Simulation summary

* Ti$_4$Ni$_2$P$_3$(010) slab in Amm2, No. 38, 16.1-Å-thick slab: PBEsol surface energy 2.40 J/m²
* Co$_3$NiAs$_3$S$_5$ in R3, No. 146, zinc-for-cobalt substitution (ZnCo), 1-in-6 replacement: LDA (remark: doubtful: it includes the strain energy of another functional's geometry) substitution energy 1.28 eV
* Mg$_2$PdO$_4$ in Cmmm, No. 65, copper-for-palladium substitution (CuPd), 1-in-4 replacement: SevenNet-l3i5 (machine-learned potential) substitution energy 0.40 eV
* Cu$_2$ZnSiSSe$_3$ in Cm, No. 8, gallium-for-zinc substitution (GaZn), 1-in-4 replacement: PBEsol substitution energy 1.00 eV
* CsI$_2$Br (cesium diiodobromide) in Pnma, No. 62, (001) slab, 14.5-Å-thick slab: PBEsol+D3(BJ) ionization energy 5.94 eV
* LiTaIrAl in F-43m, neutral Ta vacancy, 32-atom cell: r2SCAN mean outward shift of the defect site's first shell of neighbours -0.330 Å, largest shift of a host atom 0.767 Å
* Sc4Ir2In in R-3m, neutral Sc vacancy (10-fold site), 49-atom cell, from the pure elements: MACE-MPA-0 (machine-learned potential) formation energy 1.43 eV
* HgGa2S2Se2 in P1: r2SCAN lattice constant a 5.682 Å, lattice constant b 5.720 Å, lattice constant c 6.591 Å